{"formula": "LaCrSb3", "sg": "Pbcm", "case": "121Sb Mössbauer resonance", "xc": "r²SCAN+rVV10", "⟨δ⟩ relative to InSb [mm/s]": -0.26}
{"formula": "C12H11ClO", "sg": "Cc", "xc": "r²SCAN+rVV10", "n(C 2p) per atom summed over filled states": 2.7, "VBM-referenced center of mass of the occupied C 2p partial DOS [eV]": -4.88, "n(H 1s) per atom summed over filled states": 0.7, "VBM-referenced center of mass of the occupied H 1s partial DOS [eV]": -5.23, "n(O 2p) per atom summed over filled states": 4.6, "VBM-referenced center of mass of the occupied O 2p partial DOS [eV]": -3.33}